Simulation summary

At the rev-vdW-DF2//r2SCAN+rVV10 level, SiMe3(OH) adsorbed on bare Si(100), with buckled dimers (p(2×2)) (coverage 0.85 per nm², intact) (remark: the same calculation in r2SCAN+rVV10 missed its lab check; at best metastable, as a reacted form is lower in r2SCAN+rVV10) shows an adsorption energy (negative if bound) of -1.25 eV.
At the HSE06-D3//r2SCAN+rVV10 level, 1,2,4-triazole adsorbed on amorphous SiO2 with 2.1 OSiMe3 and 2.1 OH per nm² (coverage 0.69 per nm², intact) (remark: not checked against measurements; distant slab atoms move, so it may depend on the cell's size; one small patch, and a learned potential made the glass; the surface is metastable, as it has a lower form) shows an adsorption energy (negative if bound) of -0.82 eV.